potassium thallium yttrium fluoride (K2TlYF6) in No. 146 by DFT (r2SCAN) -> n-type DOS effective mass 1.2 m_e, Nc at 300 K 3.5e+19 cm⁻³, energy separation between the two lowest conduction bands 1.01 eV, effective mass of a hole (m*h) 3.2 m_e, density of states effective mass of holes 6.2 m_e, effective density of states in the valence band at 300 K 3.9e+20 cm⁻³
RbAlMo2O8 in P-3m1 by DFT (r2SCAN) -> n-type DOS effective mass 9.9 m_e, Nc at 300 K 7.8e+20 cm⁻³, energy separation between the two lowest conduction bands 0.00 eV, effective mass of a hole (m*h) 3.1 m_e, density of states effective mass of holes 5.2 m_e, effective density of states in the valence band at 300 K 3e+20 cm⁻³
Li2TeS3 in No. 14 by DFT (r2SCAN) -> n-type DOS effective mass 0.92 m_e, Nc at 300 K 2.2e+19 cm⁻³, energy separation between the two lowest conduction bands 0.04 eV, effective mass of a hole (m*h) 0.56 m_e, density of states effective mass of holes 0.83 m_e, effective density of states in the valence band at 300 K 1.9e+19 cm⁻³
NdCrO3 (neodymium chromite) in No. 62 by r2SCAN+U -> n-type DOS effective mass 3.2 m_e, Nc at 300 K 1.4e+20 cm⁻³, energy separation to the next conduction band of the same spin 0.00 eV, effective mass of a hole (m*h) 4.0 m_e, density of states effective mass of holes 7.3 m_e, effective density of states in the valence band at 300 K 4.9e+20 cm⁻³